First-principles data

Calculations on Th2Al in I4/mcm with PBEsol yield a DOS within ~0.2 eV of E_F of 0.998 states/eV per atom.
Calculations on a (001)-oriented surface of HfTi2N3 in Immm (film 9.2 angstroms in thickness) with PBE yield a DOS within ~0.2 eV of E_F of 0.348 states/eV per atom.
Calculations on a sheet of NbMoSe4 in Cm (1 layer) with r2SCAN+D3(BJ)-ATM yield a DOS within ~0.2 eV of E_F of 0.543 states/eV per atom.
Calculations on a (110)-oriented surface of B2 GaCo (film 16.3 angstroms in thickness) with MS2 yield a DOS within ~0.2 eV of E_F of 0.467 states/eV per atom.
Calculations on TiNbO4 in Cmmm with LDA yield a DOS within ~0.2 eV of E_F of 0.570 states/eV per atom.
With PBEsol, we obtain for a (111)-oriented film of ScIn3 (approximately 13 Å thick, with Al on the outermost In sites) a DOS within ~0.2 eV of E_F of 0.516 states/eV per atom.
Calculations on a (100)-oriented surface of TiNiAl2 in I4/mmm (film 6.5 angstroms in thickness) with LDA yield a DOS within ~0.2 eV of E_F of 1.151 states/eV per atom, a spin polarization near the Fermi level of 8.29 % and a maximum spin magnetic moment on a single atom of 0.166 μ_B.
With PBE, we obtain for a (001)-oriented surface of B1 tantalum(IV) carbide (film 11.1 angstroms in thickness) a DOS within ~0.2 eV of E_F of 0.333 states/eV per atom.
Calculations on a (10-10)-oriented surface of TiCrP in P-62m (film 16.6 angstroms in thickness) with r²SCAN (remark: doubtful) yield a DOS within ~0.2 eV of E_F of 0.627 states/eV per atom.
With r²SCAN, we obtain for α-elemental bismuth a DOS within ~0.2 eV of E_F of 0.075 states/eV per atom.
Calculations on a (110)-oriented surface of molybdenum (film 6.7 angstroms in thickness) with LDA yield a DOS within ~0.2 eV of E_F of 1.016 states/eV per atom.
Calculations on the (110) surface of GdS in Fm-3m (5.9 Å film) with PBEsol (remark: not the ground state; doubtful) yield a DOS within ~0.2 eV of E_F of 1.103 states/eV per atom and a spin polarization near the Fermi level of -32.02 %.